With r2SCAN+rVV10 shifted to the HSE06 gap, we obtain for orthorhombic Rb2SrCuCl5 [Cmc21] a n (E ∥ a, λ = 589 nm) of 1.70, a refractive index for 589 nm light polarised parallel to the b-axis of 1.67 and a refractive index along the c axis at 589 nm of 1.67.